When Si2Cl6 on Cl-terminated Si0.5Ge0.5(100)-(2×1), with one Cl per dimer atom (intact molecule, surface coverage 0.82 nm^-2) is calculated with r2SCAN+rVV10 (remark: not checked against measurements; one random arrangement of the alloy), the adsorption energy (negative if bound) is -0.42 eV.
When the reaction [C4H11N]* + MoO2Cl2 → [C4H11N]·MoO2Cl2 at a full inhibitor layer of butylamine (bound by BuNH2 → C4H11N*; 1.7 per nm²) on a-Si3N4 surface bearing 4.3 NH2 groups and 4.3 NH groups per nm² (supercell area of 1.16 nm²) is calculated with HSE06-D3(BJ)//r2SCAN+rVV10 (remark: not checked against measurements; its edge-sharing tetrahedra may be unusually reactive; one patch of a glass that a learned potential made; the slab has a lower form), the reaction energy (from the separated reactants to the adsorbed products) is -1.66 eV and the reaction energy (from the separated reactants to the separated products) is -0.29 eV.
We ran harmonic transition-state theory on optB88-vdW//rev-vdW-DF2 on the reaction MoO2(NH3)Br2* → MoO2(NH2)Br2* + H* on Mo/N-terminated β-Mo2N(001) (remark: the same calculation in rev-vdW-DF2 missed its lab check on barriers; a much lower path may exist) and found that its log10 of the forward rate constant in s⁻¹ (200 °C) is -6.0, its log10 of the forward rate constant in s⁻¹ (300 °C) is -2.7, its log10 of the forward rate constant in s⁻¹ (400 °C) is -0.4 and its log10 of the backward rate constant in s⁻¹ (300 °C, per site at unit coverages) is -1.5.
We ran PBEsol on HSE06 geometries on Au incorporated on the Si sublattice in alpha-quartz silicon dioxide (charge 0, spin 1/2, about C1 symmetry, nucleus: O with 2 Si at 1.61 to 1.63 Å, 2.46 Å from the atom with the most spin) and found that its isotropic ¹⁷O hyperfine coupling a is -0.28 MHz, its axial ¹⁷O hyperfine coupling b (A∥ = a + 2b) is -7.42 MHz, its quadrupole coupling eQVzz/h of ¹⁷O is -4.47 MHz and its net spin on the atom (in its Voronoi cell) is 0.044 electrons.
When the reaction Si-N + HF → Si-F + H-N of one molecule with one Si-N bond in amorphous Si2N2O (at one 1.73 Å bond picked for a low transition state, with the attacked Si bonded to 3 O and 1 N, and the leaving N to 3 Si at angles of 116° and 123° to the bond) is calculated with r2SCAN on r2SCAN+rVV10 geometries (remark: not checked against measurements; a learned potential made the glass), the energy of the molecule beside the bond before it reacts (relative to the free gas and the empty glass) is -0.13 eV.
When the bimolecular gas-phase exchange SiH(CH3)3 + AlH3 → SiH2(CH3)2 + AlH2(CH3) is calculated with transition-state theory with Eckart tunneling on ωB97M-V//ωB97X-D3(BJ) (remark: not checked against measurements), the log10 of the reaction probability per collision (100 °C, high-pressure limit) is -15.9, the log10 of the reaction probability per collision (200 °C, high-pressure limit) is -13.5, the log10 of the reaction probability per collision (300 °C, high-pressure limit) is -11.9 and the log10 of the reaction probability per collision (400 °C, high-pressure limit) is -10.8.
When the elementary step CH3CH2C(O)CHCCHC* + O* → CH3CHC(O)CHCCHC* + OH* on Ru(0001) is calculated with harmonic transition-state theory on optB88-vdW//rev-vdW-DF2 (remark: the same calculation in rev-vdW-DF2 missed its lab check on barriers; the barrier may be too low, as DFT didn't follow the whole path), the log10 of the forward rate constant in s⁻¹ (200 °C, per site at unit coverages) is 0.7, the log10 of the forward rate constant in s⁻¹ (300 °C, per site at unit coverages) is 2.9, the log10 of the forward rate constant in s⁻¹ (400 °C, per site at unit coverages) is 4.4 and the log10 of the backward rate constant in s⁻¹ (300 °C, per site at unit coverages) is 7.5.
When thermal ALD of Mo on Mo(110) from Mo(C6H6)2, then HI, then H2 (doses: 10 Pa for 2 s then 100 Pa for 10 s then 100 Pa for 10 s, with 5 s purges) is calculated with a mean-field microkinetic model on optB88-vdW//rev-vdW-DF2 (worse than guessing on published processes) (remark: this model missed its lab check; the model has no sink for the precursor's carbon, so any that stays limits growth; no growth of Mo, with solid MoC favoured; that may be false, as this functional puts deposition too far uphill; a gap in growth may be false, as a full layer can jam in the model), the net Mo growth per cycle (200 °C) is 0.00 atoms/nm².
We ran ωB97X-D3(BJ) on the transition state for the gas-phase abstraction reaction RuCl4 + SiH3 → RuCl3 + SiH3Cl (doublet PES) and found that its Ru-Cl distance (breaking bond) is 2.17 Å, its Ru-Cl Mayer bond order (breaking bond) is 1.04, its Si-Cl distance (forming bond) is 3.10 Å and its Si-Cl Mayer bond order (forming bond) is 0.10.
We ran ωB97M-V//r2SCAN+rVV10 on the reaction La* + Cl* + Hhfac(g) → La(hfac)* + HCl(g) at a top La atom (originally bonded to 8 Cl) on LaCl3 surface with (10-10) orientation (cell area 1.96 nm²) (remark: not checked against measurements) and found that its reaction energy of the ligand's uptake is -0.21 eV.
When orthorhombic Na2In [C222_1] (at the r2SCAN equilibrium geometry, lattice constants ordered a < c < b) is calculated with DFT-PBEsol (remark: its Fermi surface is small, so slight doping could change this greatly), the mean Fermi velocity is 3.67 ×10⁵ m/s.
We ran scalar-relativistic r2SCAN on a neutral Y atom interacting with a neutral Nb atom in vacuum (lowest electronic state identified) and found that its energy of the next electron configuration found above the lowest (0.3 Å apart) is 0.83 eV, its energy of the next electron configuration found above the lowest (0.4 Å apart) is 0.36 eV, its energy of the next electron configuration found above the lowest (1 Å apart) is 0.41 eV, its energy of the next electron configuration found above the lowest (1.2 Å apart) is 0.14 eV, its energy of the next electron configuration found above the lowest (1.4 Å apart) is 0.49 eV and its energy of the next electron configuration found above the lowest (1.5 Å apart) is 0.58 eV.
When the Σ83 (735)[11-2] symmetric tilt grain boundary in rock-salt TaC is calculated with DFT (r2SCAN) (remark: not checked against measurements), the work of separation to the crystal's plain, relaxed faces is 4.53 J/m² and the work of cleaving the perfect crystal on the boundary's planes is 6.98 J/m².
We ran PBE0-D3(BJ)//ωB97X-D3(BJ) on dissociative electron attachment to gas-phase PH2Cl yielding PHCl⁻ + H (remark: not checked against measurements) and found that its thermochemical threshold energy at 0 K is 1.78 eV.
When a slab model of the orthorhombic Pca21 Hf0.5Zr0.5O2 (001) surface (free-standing, 12 cation layers) (polar axis: c, ordering: alternate Hf/Zr planes, supercell: 1×2, O²⁻ transferred from negative to positive face: 1 per 53 Å²) is calculated with r2SCAN+rVV10 (remark: not checked against measurements), the mean bond length of O bound to 2 cations (at the polarization's positive face) is 1.98 Å, the mean Bader charge of O bound to 2 cations (at the polarization's positive face) is -1.27 e, the mean bond length of O bound to 4 cations (at the polarization's positive face) is 2.24 Å and the mean Bader charge of O bound to 4 cations (at the polarization's positive face) is -1.38 e.
We ran harmonic transition-state theory on optB88-vdW//rev-vdW-DF2 on the reaction CHNH2* → CHNH* + H* on Co(0001) (remark: the same calculation in rev-vdW-DF2 missed its lab check on barriers) and found that its log10 of the forward rate constant in s⁻¹ (200 °C) is 4.9, its log10 of the forward rate constant in s⁻¹ (300 °C) is 6.3, its log10 of the forward rate constant in s⁻¹ (400 °C) is 7.3 and its log10 of the backward rate constant in s⁻¹ (300 °C, per site at unit coverages) is 1.1.